DFT results

1. Al2 B2 N3 P1 (Pmm2): PBE (remark: doubtful: it includes the strain energy of another functional's geometry) formation energy -0.1 eV atom⁻¹